Calculated properties

Compound	Symmetry	Case	Method	Remark	Result
hexagonal La2O3	-	nitrogen incorporated on the oxygen sublattice neighboring nitrogen incorporated on the oxygen sublattice (NO–NO), energetically preferred configuration in each charge state	r2SCAN meta-GGA	not checked against measurements	(+3/+2) CTL above the VBM 1.70 eV; dε(+3/+2)/dP, referenced to the VBM 9 meV/GPa; pressure coefficient of the energy separation from the (+3/+2) level up to the CBM -7 meV/GPa
sapphire (Al2O3)	-	interstitial iridium (Ir_i), M_tot = 0 μ_B at q = +3, M_tot = 1 μ_B at q = +2, metastable state at q = +3	HSE06 hybrid DFT	the same atoms are lower as another defect	(+3/+2) CTL above the VBM 4.15 eV; (+3/+2) CTL below the CBM 3.96 eV
InGaZnO4	P2/m, no. 10	oxygen vacancy neighboring hafnium incorporated on the indium sublattice (VO–HfIn), ordered cation sublattice, In site [6 O, avg. 2.19 Å] and O site [1 Ga + 3 In, avg. 2.15 Å], net moment 0 μB (charge +3) and 1 μB (charge +2)	HISS	one charge is never the lowest (negative U); the pair isn't bound at some charges; this method missed its lab check	(+3/+2) CTL above the VBM 3.44 eV; (+3/+2) CTL below the CBM 0.60 eV
Sn-for-Se substitution in suspended single-layer SnSe with puckered (phosphorene-like) structure	-	-	r2SCAN+rVV10 with spin–orbit coupling	an unsure charge correction; such values missed their lab check	(+2/0) CTL above the VBM 0.10 eV; (+2/0) CTL below the CBM 1.20 eV; ε(+2/0) vs. vacuum -4.55 eV